C in Fd-3m, B on C's site next to Sn on C's site, charge 0, C3v symmetry by PBEsol at r2SCAN's lattice → mean separation of the defect's boron atom from 3 neighbouring carbon atoms 1.534 angstrom